Computed values

hybrid DFT (HSE06) run on trigonal copper indium selenide (CuInSe2) in P3m1 finished: calculated minimum direct band gap = 0.87 eV, calculated fundamental gap including spin–orbit effects = 0.54 eV; vs observed: CuInSe2 (chalcopyrite, I-42d): band gap = 1.02 eV (300 K), band gap = 1.0 eV (298 K)
DFT (r2SCAN) run on monoclinic strontium scandium zirconium nitride (SrScZrN3) in P21/m finished: calculated minimum direct band gap = 0.67 eV
hybrid DFT (HSE06) run on orthorhombic yttrium zirconium oxide (Y2ZrO5) in Pnma finished: calculated minimum direct band gap = 4.70 eV
r²SCAN+rVV10 run on triclinic rubidium copper palladium sulfide (Rb8Cu5Pd7S16) in P-1 finished: calculated minimum direct band gap = 0.60 eV
r²SCAN+rVV10 run on monoclinic CoGeS4 in C2/m finished: calculated minimum direct band gap = 1.02 eV
DFT (r2SCAN) run on orthorhombic barium palladium aluminum oxide (BaPdAl2O5) in C2221 finished: calculated minimum direct band gap = 1.71 eV
hybrid DFT (HSE06) run on B8 BeSe finished: calculated minimum direct band gap = 3.27 eV; vs observed: BeSe (zincblende, F-43m): smallest direct gap = 5.5 eV (direct gap at zone centre)
hybrid DFT (HSE06) run on tetragonal P2S6Zr in P42/m finished: calculated minimum direct band gap = 2.83 eV
hybrid DFT (HSE06) run on trigonal GeH2Si in P-3m1 finished: calculated minimum direct band gap = 2.22 eV, ρ_calc = 2.10 g/cm3, energy relative to competing phases = 69 meV/atom
hybrid DFT (HSE06) run on hexagonal magnesium telluride (MgTe) in P63/mmc finished: calculated minimum direct band gap = 1.33 eV, calculated fundamental gap including spin–orbit effects = 1.22 eV; vs observed: MgTe (phase not stated): band gap = 3.49 eV; MgTe (zincblende, F-43m): band gap = 3.4 eV (direct, low temperature)
hybrid DFT (HSE06) run on TlPbOI in C2/m finished: calculated minimum direct band gap = 3.00 eV
r²SCAN+U run on CsFeMoO5 in Pnma finished: calculated minimum direct band gap = 3.20 eV
r²SCAN+rVV10 run on rhombohedral Br6PoRu in R-3 finished: calculated minimum direct band gap = 0.84 eV
hybrid DFT (HSE06) run on triclinic O6OsSb2 in P-1 finished: calculated minimum direct band gap = 1.73 eV
hybrid DFT (HSE06) run on alpha-MnTe finished: calculated minimum direct band gap = 2.14 eV; vs observed: smallest direct gap = 1.3 eV (NiAs type, approximate)
r²SCAN+U run on hexagonal copper iron rhodium oxide (Cu3FeRh4O9) in P-6m2 finished: calculated minimum direct band gap = 0.64 eV